Computed values

formula & theory & remark & distance from the Nb atom to its nearest neighbour, O (charge 0) [Å] & Bader charge of the Nb atom (charge 0) [e] & distance from the O atom to its nearest neighbour, Nb (charge 0) [Å] & Bader charge of the O atom (charge 0) [e] & net spin moment (charge -1) [μB] & distance from the Nb atom to its nearest neighbour, O (charge -1) [Å] \\
\hline
Nb substituting for Mo next to O substituting for Te in free-standing single-layer 2H-MoTe2 & DFT-HSE06 & such sites, shapes and spins missed their lab check & 1.98 & 1.48 & 1.98 & -1.17 & 0.0 & 2.03 \\